crystal  symmetry  functional  result
ordered In0.25Al0.5Ga0.25As0.5Sb0.5  Pm  DFT (PBEsol)  Ga–neighbour distance averaged over the 4 closest atoms 2.596 Å; Al–neighbour distance averaged over the 4 closest atoms 2.559 Å
ordered Al0.5Ga3.5CO4  P1  DFT (PBEsol)  Ga–neighbour distance averaged over the 4 closest atoms 1.908 Å
InGa5Al2As8  Pm  DFT (PBEsol)  Ga–neighbour distance averaged over the 4 closest atoms 2.465 Å; In–neighbour distance averaged over the 4 closest atoms 2.584 Å
ordered In0.3Ga0.5Al0.2Sb  Pm  r2SCAN meta-GGA  Ga–neighbour distance averaged over the 4 closest atoms 2.672 Å; In–neighbour distance averaged over the 4 closest atoms 2.805 Å